Calculated properties

Q: What does PET-MAD, by classical dynamics at 300 K give for tetragonal Sc₂Pt₂In [P4/mbm, #127] (temperature: 1200)?
A: The linear thermal expansion at 300 K in dynamics under a universal potential is 14.0 10⁻⁶/K.

Q: What does PET-OMat, by classical dynamics at 300 K give for hexagonal lithium hexafluoromanganate(IV) [P6₂22, #180] (temperature: 800)?
A: The linear thermal expansion at 300 K in dynamics under a universal potential is 1.4 10⁻⁶/K.